Crystal, Functional, C-H bond length in the transition state (breaking bond) [Å], "abs(ν_imag) at the TS, rigid slab [1/cm]", "q_ads(TS), net Bader charge [e]", ZPE(TS) − ZPE(reactant state) [eV]
surface reaction CH3CNHCH3_ads → CH3CNHCH2_ads + H_ads on single-crystal Rh(111), rev-vdW-DF2, 1.46, 935, -0.11, -0.17
surface reaction CH3CH2C(O)CHCCHC_ads → CH3CHC(O)CHCCHC_ads + H_ads on single-crystal Ru(0001), rev-vdW-DF2, 1.50, 897, -1.32, -0.15